First-principles data

crystal & space group & theory & density of states within about 0.2 eV of the Fermi level [states/eV per atom] \\
\hline
V5Ga & Cmmm & DFT-LDA & 0.953 \\
Sn2PbSi5 & P-42m & DFT (PBEsol) & 0.024 \\